{"formula": "AlAsSiSe", "sg": "P3m1", "case": "+1% uniaxial strain along [11-20]", "xc": "DFT-LDA", "total energy per atom referenced to zero strain [meV atom⁻¹]": 0.715, "uniaxial stress σ (positive in tension) [GPa]": 0.994}
{"formula": "Cd3ZnTe4", "sg": "Amm2", "case": "+1.5% uniaxial strain along [100]", "xc": "DFT (r2SCAN)", "total energy per atom referenced to zero strain [meV atom⁻¹]": 1.005, "uniaxial stress σ (positive in tension) [GPa]": 0.639}
{"formula": "C", "sg": "Fd-3m", "case": "-1.2% uniaxial strain along [111]", "xc": "r2SCAN+D4", "total energy per atom referenced to zero strain [meV atom⁻¹]": 3.212, "uniaxial stress σ (positive in tension) [GPa]": -15.46}
{"formula": "GaSb₃Se₄Te₂", "sg": "R3m", "case": "+1.6% (0001) biaxial strain, out-of-plane dimension fixed", "xc": "r2SCAN+rVV10", "total energy per atom referenced to zero strain [meV atom⁻¹]": 4.673, "mean in-plane normal stress in the tension-positive convention [GPa]": 1.685}
{"formula": "AlBN₂", "sg": "Pm", "case": "+2.4% (100) biaxial strain", "xc": "r2SCAN+rVV10", "total energy per atom referenced to zero strain [meV atom⁻¹]": 9.366, "mean in-plane normal stress in the tension-positive convention [GPa]": 6.558}
{"formula": "Ru2Ge3", "sg": "P-4c2", "case": "+1.5% biaxial strain in the (001) plane", "xc": "DFT (PBEsol)", "total energy per atom referenced to zero strain [meV atom⁻¹]": 6.954, "mean in-plane normal stress in the tension-positive convention [GPa]": 4.843}
{"formula": "Hg₃ZnSe₄", "sg": "R3m", "case": "-1% (11-20) biaxial strain", "xc": "DFT (PBEsol)", "total energy per atom referenced to zero strain [meV atom⁻¹]": 1.343, "mean in-plane normal stress in the tension-positive convention [GPa]": -0.803}
{"formula": "Zr3SSe5", "sg": "P3m1", "case": "-1% biaxial strain in the (0001) plane", "xc": "PET-OMat-S+D3(BJ) (machine-learned potential)", "total energy per atom referenced to zero strain [meV atom⁻¹]": 1.993, "mean in-plane normal stress in the tension-positive convention [GPa]": -1.356}
{"formula": "K₂Cd₂OSe₂", "sg": "C2/m", "case": "-3% (010) biaxial strain", "xc": "DFT (PBEsol)", "total energy per atom referenced to zero strain [meV atom⁻¹]": 7.584, "mean in-plane normal stress in the tension-positive convention [GPa]": -1.686}
{"formula": "Cu2CdSiSe4", "sg": "Pmn21", "case": "-1% uniaxial strain along [100]", "xc": "PET-OMat-S (machine-learned potential)", "total energy per atom referenced to zero strain [meV atom⁻¹]": 0.454, "uniaxial stress σ (positive in tension) [GPa]": -0.636}
{"formula": "3R-MoS₂", "sg": "R3m", "case": "under +1.2% shear between [1-100] and [0001]", "xc": "GFN1-xTB (tight binding)", "remark": "doubtful: it relaxed to a cell whose proportions differ from the given one's by over 8%", "total energy per atom referenced to zero strain [meV atom⁻¹]": 0.080, "shearing stress [GPa]": 0.117}
{"formula": "Cd5STe4", "sg": "I-4", "case": "+1.12% shear strain between [001] and [110]", "xc": "AM05", "total energy per atom referenced to zero strain [meV atom⁻¹]": 0.259, "shearing stress [GPa]": 0.230}
{"formula": "SrSb₂SnO₆", "sg": "R3", "case": "+4.5% [0001] uniaxial strain, lateral dimensions fixed", "xc": "DFT (r2SCAN)", "remark": "doubtful", "total energy per atom referenced to zero strain [meV atom⁻¹]": 7.732, "uniaxial stress σ (positive in tension) [GPa]": 2.945}
{"formula": "Ca₂Y₂AgAuTe₆", "sg": "Amm2", "case": "-2% (001) biaxial strain", "xc": "DFT (PBEsol)", "total energy per atom referenced to zero strain [meV atom⁻¹]": 5.538, "mean in-plane normal stress in the tension-positive convention [GPa]": -1.625}
{"formula": "NaAgLiSb", "sg": "P6₃mc", "case": "+1% (0001) biaxial strain", "xc": "WC", "total energy per atom referenced to zero strain [meV atom⁻¹]": 1.254, "mean in-plane normal stress in the tension-positive convention [GPa]": 0.899}
{"formula": "GeBiTe₃", "sg": "R-3", "case": "under uniaxial strain of +1.5% in the [1-100] direction", "xc": "PET-OMat-S+D3(BJ) (machine-learned potential)", "total energy per atom referenced to zero strain [meV atom⁻¹]": 0.771, "uniaxial stress σ (positive in tension) [GPa]": 0.521}
{"formula": "Ti6PdPt", "sg": "Pm-3", "case": "+2.25% biaxial strain in the (110) plane, other dimensions held", "xc": "EAM (force field)", "total energy per atom referenced to zero strain [meV atom⁻¹]": 13.96, "mean in-plane normal stress in the tension-positive convention [GPa]": 5.404}
{"formula": "Ag₂Al₂SSe₃", "sg": "C2", "case": "+3.6% [100] uniaxial strain, lateral dimensions fixed", "xc": "PET-OMAD-S (machine-learned potential)", "total energy per atom referenced to zero strain [meV atom⁻¹]": 7.545, "uniaxial stress σ (positive in tension) [GPa]": 2.890}
{"formula": "ZnCdGa₄O₈", "sg": "C2/m", "case": "under +1.2% shear between [001] and [010]", "xc": "DFT (r2SCAN)", "total energy per atom referenced to zero strain [meV atom⁻¹]": 0.265, "shearing stress [GPa]": 0.653}
{"formula": "Ga₅N₃As₂", "sg": "R3m", "case": "-2% (10-10) biaxial strain", "xc": "hybrid DFT (HSE06)", "total energy per atom referenced to zero strain [meV atom⁻¹]": 9.024, "mean in-plane normal stress in the tension-positive convention [GPa]": -4.716}
{"formula": "Mg2Cd3SeTe4", "sg": "R3m", "case": "+2.4% biaxial strain in the (10-10) plane, other dimensions held", "xc": "PET-MAD-S 1.6 (machine-learned potential)", "total energy per atom referenced to zero strain [meV atom⁻¹]": 10.19, "mean in-plane normal stress in the tension-positive convention [GPa]": 1.935}
{"formula": "BiMoN₃", "sg": "Cmcm", "case": "-3% (001) biaxial strain, out-of-plane dimension fixed", "xc": "DFT (PBEsol)", "total energy per atom referenced to zero strain [meV atom⁻¹]": 26.48, "mean in-plane normal stress in the tension-positive convention [GPa]": -11.09}
{"formula": "Ga3TeSe2", "sg": "Cm", "case": "+0.5% biaxial strain in the (001) plane", "xc": "PET-OMAD-S+D3(BJ) (machine-learned potential)", "total energy per atom referenced to zero strain [meV atom⁻¹]": 0.282, "mean in-plane normal stress in the tension-positive convention [GPa]": 0.359}
{"formula": "KAuO₂", "sg": "Cmcm", "case": "+1.5% (001) biaxial strain", "xc": "optB88-vdW", "total energy per atom referenced to zero strain [meV atom⁻¹]": 1.747, "mean in-plane normal stress in the tension-positive convention [GPa]": 0.957}
{"formula": "LaBiO2Se", "sg": "P21/m", "case": "-3% uniaxial strain along [001]", "xc": "DFT (r2SCAN)", "total energy per atom referenced to zero strain [meV atom⁻¹]": 6.826, "uniaxial stress σ (positive in tension) [GPa]": -3.400}
{"formula": "Pb₅SnS₄Se₂", "sg": "P-3m1", "case": "-1.2% (11-20) biaxial strain", "xc": "DFT (r2SCAN)", "total energy per atom referenced to zero strain [meV atom⁻¹]": 2.619, "mean in-plane normal stress in the tension-positive convention [GPa]": -1.305}
{"formula": "In2TeS4", "sg": "C2/m", "case": "-2.25% biaxial strain in the (001) plane, other dimensions held", "xc": "rVV10", "total energy per atom referenced to zero strain [meV atom⁻¹]": 5.638, "mean in-plane normal stress in the tension-positive convention [GPa]": -1.604}
{"formula": "TaNbSi₂C₄", "sg": "P3m1", "case": "-4.5% (10-10) biaxial strain", "xc": "HSE12s", "total energy per atom referenced to zero strain [meV atom⁻¹]": 76.55, "mean in-plane normal stress in the tension-positive convention [GPa]": -23.64}
{"formula": "ScBi₂SbS₆", "sg": "P1", "case": "under uniaxial strain of +2.4% in the [001] direction", "xc": "PET-OMAD-S (machine-learned potential)", "total energy per atom referenced to zero strain [meV atom⁻¹]": 2.026, "uniaxial stress σ (positive in tension) [GPa]": 1.090}
{"formula": "Li₂Mg₂TlGaO₆", "sg": "C2", "case": "+1.5% (001) biaxial strain", "xc": "DFT (r2SCAN)", "total energy per atom referenced to zero strain [meV atom⁻¹]": 4.044, "mean in-plane normal stress in the tension-positive convention [GPa]": 4.253}
{"formula": "theta-Al₂O₃", "case": "-2% (001) biaxial strain", "xc": "DFT (PBEsol)", "total energy per atom referenced to zero strain [meV atom⁻¹]": 8.725, "mean in-plane normal stress in the tension-positive convention [GPa]": -7.230}
{"formula": "LaRh2Si2N", "sg": "I4/mmm", "case": "+1.5% biaxial strain in the (100) plane", "xc": "PET-OMAD-S (machine-learned potential)", "total energy per atom referenced to zero strain [meV atom⁻¹]": 5.029, "mean in-plane normal stress in the tension-positive convention [GPa]": 3.666}